With PBEsol+SOC, we obtain for intermetallic InSn (P4/mmm, no. 123) an average volume per atom of 26.1 Å³ per atom.
Calculations on magnesium mercury zinc sulfide (MgHgZn2S4) (R3m, no. 160) (+1.2% biaxial strain in the (0001) plane) with DFT-HSE06 (remark: without LO-TO splitting) yield a top zone-centre optical mode of 374 1/cm.
With DFT-r2SCAN, we obtain for RbBrF (I4/mmm) a mean clamped-ion dielectric constant of 2.686, a mean long-wavelength refractive index of 1.639 and a refractive index difference n_e − n_o of 0.412.
With DD-r²SCANH, we obtain for BiInO3 (Pna21) (+1.2% biaxial strain in the (001) plane) a calculated lowest direct bandgap of 4.789 eV.
Calculations on CdZn3S2Se2 (R3m) (on the lattice of MgZn3S2Se2) with DFT-r2SCAN yield a lowest zone-center optical phonon frequency (negative if imaginary) of 32.60 1/cm, a mean clamped-ion dielectric constant of 5.966 and a mean long-wavelength refractive index of 2.443.
Calculations on Li2AgAsS4 (I-42m) (+3% biaxial strain in the (100) plane) with HSE03+SOC yield a calculated band gap of 2.28 eV.
With DFT-r2SCAN, we obtain for intermetallic Cu3Sn (P63/mmc, no. 194) (+1.5% shear strain between [1-100] and [11-20]) an E(ε) − E(0) of 0.149 meV atom⁻¹ and a τ of 0.280 GPa.
Calculations on Pb3SnS4 (P4/mmm) with DFT (LDA) yield an average volume per atom of 24.4 Å³ per atom.
Calculations on SrNi2Ge2 (I4/mmm) with DFT-HSE06 yield an average volume per atom of 17.9 Å³ per atom.
Calculations on magnesium rhodium boride (MgRh3B) (Amm2, no. 38) with DFT-PBEsol yield a bulk modulus K of 197 GPa.
With DFT-PBEsol, we obtain for In3NAs2 (P3m1, no. 156) a density of states N(E) averaged over approximately E_F ± 0.2 eV of 0.134 states/eV per atom.
With DFT-PBEsol, we obtain for Pb3SeTe2 (P-3m1, no. 164) a cell parameter a of 4.475 Å, a c lattice constant of 10.96 Å, a density of 8.350 g/cm3 and a mean distance to the closest neighbouring atom of 3.142 Å.
With SevenNet-0 (machine-learned potential), we obtain for BaVNiP2 (I-4m2) (+1.6% biaxial strain in the (110) plane) a lowest zone-center optical phonon frequency (negative if imaginary) of 74.48 1/cm.
Calculations on Zn3MgGe2O8 (R-3m, no. 166) with DFT-PBEsol yield a ΔE_f of -1.77 eV atom⁻¹.
With DFT-HSE06, we obtain for AlCuSi2O6 (R32, no. 155) a CBM effective mass of 0.36 m0.
Calculations on sodium cadmium iridium hydride (NaCdIrH6) (F-43m, no. 216) with SCAN yield a calculated band gap of 4.02 eV.